Simulation summary

## monolayer MoS2, with one top S in 16 missing, etch step HCl(g) → Cl (on 1 Mo) + H (on 2 Mo) (HCl splitting its H-Cl bond, starting over Mo and S), 1.40 nm² surface cell
transition-state theory on HSE06-D3(BJ)//r2SCAN+rVV10 results
remark: not checked against measurements
log10 of the rate per empty site in s⁻¹ for gas-phase reactant at 1 Torr crossing the barrier at 25 °C: -3.4
log10 of the rate per empty site in s⁻¹ for gas-phase reactant at 1 Torr crossing the barrier at 250 °C: -0.7
log10 of the rate per empty site in s⁻¹ for gas-phase reactant at 1 Torr crossing the barrier at 600 °C: 0.9
log10(k/s⁻¹) from the adsorbed state at 25 °C: 0.3
log10(k/s⁻¹) from the adsorbed state at 250 °C: 5.2
log10(k/s⁻¹) from the adsorbed state at 600 °C: 7.8

## beta-Si3N4, vanadium-for-Si substitution, orientation-averaged, defect charge -1, spin moment 2 μB, concentration 1·10²⁰ cm⁻³, neglecting scattering by free electrons and holes
PBEsol (partly with r2SCAN force constants) + T-matrix and Boltzmann transport results
remark: the same calculation in r2SCAN missed its lab check on dopants that give free carriers; the defect's scattering is probably a little low; leaves out scattering by the defect's spin or reorientation; this method makes the pure crystal's conductivity far too high
Δ(1/κ) at 300 K: 8.6 m K/kW

## an SnS-type monolayer of SnTe, at -2% strain along the zigzag axis with the other axis held, relaxed from a polar start
LDA results
remark: not checked against measurements; it has no polar well
valence band edge referenced to the upper vacuum level: -3.884 eV
E_CBM − E_vac (top side): -3.609 eV

## gaseous LaCl3(NHMe2)⁻, doublet, anion of: trichloro(dimethylamine)lanthanum
ωB97X-D3(BJ) results
Hirshfeld charge of the lanthanum atom: 0.22 e
minimum Hirshfeld atomic charge q(Cl): -0.43 e
most positive Hirshfeld charge on a single Cl atom: -0.42 e
Hirshfeld charge on the dimethylamine ligand: 0.06 e
La Hirshfeld spin population: 0.90
Hirshfeld spin population on each Cl atom: 0.02

## gas-phase reaction ReCl(CO)5 → ReCl(CO)4 + CO
r2SCAN-D4//PBE0-D3(BJ) results
remark: not checked against measurements
bond dissociation energy at 298 K (as an enthalpy): 131.0 kJ mol⁻¹

## baddeleyite-type HfO2, point defect Co(i), charge +1, spin 1, about Ci symmetry, nucleus: Hf with 7 O at 2.04 to 2.24 Å, 3.79 Å from the atom with the most spin, mean of 2 alike
r2SCAN on HSE06 geometries results
local spin population from Voronoi analysis: 0.003 electrons

## the aqueous cleavage of the Si-Si bond of SiHF2-SiH3 (a cluster model of silicon) by OH⁻, 3 further explicit waters, etchant at 1 mol/L, associative path
PBE0-D3(BJ)/SMD//B3LYP-D4 results
remark: this method missed its lab check
largest free energy barrier at 25 °C measured from the reactants or any preceding minimum: 45.0 kJ mol⁻¹
common logarithm of the transition-state theory (TST) rate per bond per second in 1 molar etchant at 25 °C: 4.9

## the gas-phase reaction [GaBr3]2 → 2 GaBr3
a collision-limit estimate on ωB97M-V//PBE0-D3(BJ) results
remark: not checked against measurements
log₁₀ of the upper-bound high-pressure-limit rate coefficient in s⁻¹ at 200 °C: 9.5
log₁₀ of the upper-bound high-pressure-limit rate coefficient in s⁻¹ at 300 °C: 11.2
log₁₀ of the upper-bound high-pressure-limit rate coefficient in s⁻¹ at 400 °C: 12.3

## gaseous CuBr, name: copper monobromide
ωB97X-D3(BJ) results
interatomic distance d(Cu-Br): 2.210 Å

## reduced-density amorphous InGaZnO4 (ρ = 5.24 g cm⁻³), O atom (bonded to 2 In and 1 Zn; 3.45 Å from the defect) at interstitial H (charge -1; as H on metal; nearest metals Zn at 1.7 Å, Zn at 1.8 Å, In at 3.1 Å, In at 3.4 Å and Zn at 3.7 Å)
HSE06 on r2SCAN geometries results
remark: such values missed their lab check; a learned potential made the glass; the structure isn't a minimum in HSE06; usually not the lowest form at this charge; includes a lasting rearrangement of the glass; the sign means little, as η is near 1
C_Q (e²qQ/h) of ¹⁷O: -5.04 MHz

## Ru(Me-amd)(CO)2 adsorbed on Ru(0001), Me-amd: N,N'-dimethylacetamidinate
rev-vdW-DF2 results
net Bader charge of the adsorbate: -0.88 e
ΔWF on adsorption, 1.59 nm² per adsorbate: -0.60 eV
wavenumber of the stiffest harmonic adsorbate mode: 3038 1/cm

## amorphous 1:3:6 indium-gallium-zinc oxide, O atom (neighbours Ga at 1.88 Å (which has 4 O), Ga at 1.91 Å (4 O), Zn at 1.97 Å (3 O); 5.93 Å from the defect) at an O vacancy holding one H (charge 0; as H on metal; the missing O was bonded to 2 Ga and 2 Zn; nearest metals Zn at 1.8 Å, Zn at 2.2 Å, Ga at 2.7 Å, Ga at 3.1 Å and Ga at 3.4 Å)
LAK on r2SCAN geometries results
remark: not checked against measurements; a learned potential made the glass; this form is never the stable one in HSE06
isotropic hyperfine interaction constant of the ¹⁷O nucleus: -95.0 MHz
¹⁷O hyperfine tensor eigenvalue closest to zero: -85.0 MHz
principal ¹⁷O hyperfine coupling constant of intermediate magnitude: -85.0 MHz
¹⁷O hyperfine tensor eigenvalue of greatest magnitude: -116 MHz

## the gas-phase reaction Si(CH3)3(OH) → Si(CH2)(CH3)2 + H2O
RPBE//PBE0-D3(BJ) results
remark: not checked against measurements
ΔH_298K of reaction: 272.0 kJ mol⁻¹

## SiH4 adsorbed on α-cristobalite SiO2(101) with 2.4 OSiMe3 and 2.4 OH per nm², coverage 0.61 per nm², intact
r2SCAN+rVV10 results
remark: not checked against measurements; one of several forms of this termination
adsorption energy (negative if bound): -0.28 eV

## initially clean AlN(10-10) with 6.5 adsorbed HCl molecules per nm², reaction HCl(g) → HCl(surface, split or whole), 0.93 nm² surface cell
RPA@PBEsol//r2SCAN+rVV10 results
remark: not checked against measurements
integral reaction energy at this coverage, averaged from zero coverage: -3.07 eV

## Si(100)-2×1:Cl, with a single Cl on every dimer atom, reaction HfCl4 → HfCl3* + Cl* (opening one of the surface's Si-Si bonds), 1.18 nm² supercell
HSE06-D3(BJ)//r2SCAN+rVV10 results
remark: r2SCAN+rVV10 missed its lab check on barriers; a higher saddle may lie on the way; a lower path may exist; the saddle covers only part of the step
activation barrier relative to the adsorbed state: 2.26 eV
apparent activation energy relative to the separated reactants: 1.82 eV

## reaction Al(N(CH3)2)(Cp)* → Al(N(CH3)2)* + (Cp)* on Al-terminated RuAl(100)
harmonic transition-state theory on RPBE//rev-vdW-DF2 results
log10 of the forward rate coefficient in s⁻¹ at 200 °C: 7.3
log10 of the forward rate coefficient in s⁻¹ at 300 °C: 8.2
log10 of the forward rate coefficient in s⁻¹ at 400 °C: 8.9
log10 kb (s⁻¹ per site, unit coverages) at 300 °C: 6.9

## fcc Ni, V(Ni)-mediated Pt(Ni) diffusion, path: the lowest for long-range travel
RPBE results
remark: a rival form or path lies close; this method missed its lab check
migration volume (positive if pressure raises the barrier): 1.4 Å3
strain derivative of the migration barrier for biaxial strain in the (111) plane (tensile positive), minimum over orientations: -38 meV/%
strain derivative of the migration barrier for biaxial strain in the (111) plane (tensile positive), maximum over orientations: -5 meV/%
minimum strain derivative of the migration barrier over orientations, uniaxial stress along [100] (tensile strain positive): -88 meV/%
maximum strain derivative of the migration barrier over orientations, uniaxial stress along [100] (tensile strain positive): 38 meV/%

## zincblende Si0.5Ge0.5, V(Si)–B(Ge), an ordered alloy, charge 0, spin 1/2, about Cs symmetry, nucleus: Ge with 3 Si at 2.41 to 2.48 Å, 3.69 Å from the atom with the most spin, mean of 2 alike
DD-PBE0 on HSE06 geometries results
local spin population from Voronoi analysis: 0.048 electrons

## dissociation of AlH(CH3)2* into Al(CH3)2* and H* on the Al-terminated θ-CuAl2(001) surface precovered with 21.9 Cu atoms/nm², surface cell area 1.46 nm²
harmonic transition-state theory on optB88-vdW//rev-vdW-DF2 results
remark: the same calculation in rev-vdW-DF2 missed its lab check on clean surfaces' barriers; the layer has a lower arrangement that the search missed; the barrier may be too high, as the path starts above the reactants' lowest state; the surface itself rearranges; counts from the reactant's rearranged layer; the layer is metastable
common logarithm of the reaction probability per molecule striking the surface from the gas at 300 °C: 0.0

## the reaction (CH3)2NNH2* → N(CH3)2* + NH2* on Ir(111)
rev-vdW-DF2 results
nitrogen–nitrogen distance in the transition structure (bond being broken): 1.90 Å
imaginary frequency of the transition state (magnitude, rigid slab): 268 1/cm
net atomic Bader charges summed over the adsorbate in the transition state: 0.08 e
ZPE(TS) − ZPE(reactant state): -0.09 eV

## adatom of Au on free-standing monolayer WS2 (2H) under 2% biaxial compression
rev-vdW-DF2 results
remark: not checked against measurements
binding energy of the free neutral atom to the sheet (positive if bound): 0.82 eV

## reaction SiCl2OC(CH3)(CHC(CH3)(O))* → acac* + SiCl2* on Ni/Si-terminated NiSi(010) (axes b < a < c), acac: acetylacetonate
rev-vdW-DF2 results
remark: the barrier may be too low, as DFT didn't follow the whole path
O-Si separation at the saddle point for the dissociating bond: 2.66 Å
imaginary frequency of the transition state (magnitude, rigid slab): 10 1/cm
net atomic Bader charges summed over the adsorbate in the transition state: -2.05 e
ZPE(TS) − ZPE(reactant state): -0.03 eV

## 1L PtSe2 on 1L HfSe2 with parallel alignment and AbC-AbC stacking order, stacking notation starts at the bottom, capitals mark anions, common in-plane lattice imposed on the layers
rev-vdW-DF2 with spin-orbit coupling results
remark: not checked against measurements
calculated electronic band gap: 0.27 eV